DFT results

At the r²SCAN+D3(BJ) level, phosphorus on the selenium site (P_Se) (site 4 of 6) in ZrSn₄S₄Se₆ in P3m1 (substituted fraction x = 1/18) shows a substitution energy of 2.10 eV.
According to TASK, a neutral carbon antisite on the bromine site (C_Br) in Ba₂CN₂BrI in Cm (cell size N_atoms = 28) has a total spin magnetic moment of the cell of 3 μ_B.
According to r²SCAN+rVV10, the (10-10) surface of Ca2Cu3Zn in P63/mmc (4.6 Å film) has a surface formation energy of 0.86 J m⁻².
At the DFT-HSE06 level, the (10-10) surface plane of Cs₃Rb₂CuSb₂ in R-3m (d_slab = 9.0 Å) (remark: doubtful: the gap is so narrow that the bands may be crossed or inverted) shows a theoretical E_gap of 0.10 eV.